Crystal, Symmetry, Functional, Result
orthorhombic Co1 Mo1 P1, #62, r²SCAN, nearest neighbours (Co–P) 2.18 Å; nearest neighbours (Mo–P) 2.36 Å
tetragonal Ba3 O7 Ta2, #139, r²SCAN, nearest neighbours (Ta–O) 2.04 Å; nearest neighbours (Ba–O) 2.68 Å
orthorhombic F2 O4 V3, #31, r2SCAN+U, nearest neighbours (V–O) 1.84 Å; nearest neighbours (V–F) 2.04 Å
Ti7O13, P-1, r2SCAN+U, nearest neighbours (Ti–O) 1.80 Å
monoclinic Ag1 F3 Pd1, #11, r²SCAN, nearest neighbours (Pd–F) 1.96 Å; nearest neighbours (Ag–F) 2.37 Å
tetragonal Ba2 Cu2 La1 O8 Ta1, #123, r²SCAN, nearest neighbours (Ta–O) 1.96 Å; nearest neighbours (Cu–O) 1.99 Å; nearest neighbours (La–O) 2.53 Å; nearest neighbours (Ba–O) 2.83 Å
rhombohedral Ag1 Br3 K1, #167, r2SCAN+rVV10, nearest neighbours (Ag–Br) 2.67 Å; nearest neighbours (K–Br) 3.35 Å
Mg2ZnS3, Cc, r²SCAN, nearest neighbours (Zn–S) 2.35 Å; nearest neighbours (Mg–S) 2.44 Å